DFT results

DFT-r2SCAN predicts that Au12Ca2Pd5 (R-3m) has a real part of the dielectric function at 633 nm of -5.0 and an ε″(633 nm) of 17.
DFT-r2SCAN gives CdEu2Tl (Fm-3m) a real part of the dielectric function at 633 nm of -0.80 and an ε″(633 nm) of 18.
DFT-r2SCAN predicts that Hf2InP (R-3m) has a real part of the dielectric function at 633 nm of 1.7 and an ε″(633 nm) of 21.
DFT-r2SCAN gives IrTi5Zn4 (P4/mmm) a real part of the dielectric function at 633 nm of -1.4 and an ε″(633 nm) of 23.
DFT-r2SCAN predicts that Ag4AuSc5 (P4/mmm) has a real part of the dielectric function at 633 nm of -2.2 and an ε″(633 nm) of 5.9.
DFT-r2SCAN gives Ti5BSb3 (P63/mcm) a real part of the dielectric function at 633 nm of 4.1 and an ε″(633 nm) of 21.
DFT-r2SCAN predicts that Mo2Ta3W4 (P-3m1) has a real part of the dielectric function at 633 nm of -3.7 and an ε″(633 nm) of 25.
DFT-r2SCAN gives MoSiZr (I4/mmm) a real part of the dielectric function at 633 nm of -1.8 and an ε″(633 nm) of 26.
DFT-r2SCAN gives Fe6IrNi (Cmmm) a real part of the dielectric function at 633 nm of -2.3 and an ε″(633 nm) of 21.
DFT-r2SCAN predicts that Sc2SeTe (P63/mmc) has a real part of the dielectric function at 633 nm of -4.3 and an ε″(633 nm) of 8.6.
r2SCAN+U gives NiO3Pr (Pnma) a real part of the dielectric function at 633 nm of 0.95 and an ε″(633 nm) of 3.6.
DFT-r2SCAN predicts that AlAuY2 (P4/mmm) has a real part of the dielectric function at 633 nm of -0.30 and an ε″(633 nm) of 18.
DFT-r2SCAN predicts that HfNbSn (I4mm) has a real part of the dielectric function at 633 nm of 6.8 and an ε″(633 nm) of 24.
DFT-r2SCAN predicts that CoMn3 (Immm) has a real part of the dielectric function at 633 nm of 12 and an ε″(633 nm) of 23.
DFT-r2SCAN predicts that Al2AuPd2 (P4/mbm) has a real part of the dielectric function at 633 nm of 5.1 and an ε″(633 nm) of 15.
DFT-r2SCAN gives CuRhTi (Pnma) a real part of the dielectric function at 633 nm of 7.8 and an ε″(633 nm) of 25.